DFT results

Crystal, Symmetry, Theory, Density [g/cm³], Cohesive energy [eV/atom]
ordered Sr₃.₅Ca₄.₅Ni, "P-6m2, no. 187", r2SCAN, 2.31, 2.25
perovskite lanthanum vanadium trioxide, "Pnma, no. 62", r2SCAN, 6.56, 6.71